Task: estimate the r2SCAN+rVV10 shifted to the HSE06 gap result for C16H16N4O6S2 [#2].
Answer: long-wavelength refractive index 1.78, ε_inf 3.19, refractive index at 589 nm 1.84, static electronic birefringence 0.212, birefringence at 589 nm 0.252 and Abbe coefficient 19